DFT results

L12 TiPd3 [Pm-3m], -3% uniaxial strain along [111] by HSE06 → computed electronic band gap 0.00 eV
tin lead silicide Sn<sub>4</sub>PbSi<sub>3</sub> [R3m] by r2SCAN → computed electronic band gap 0.00 eV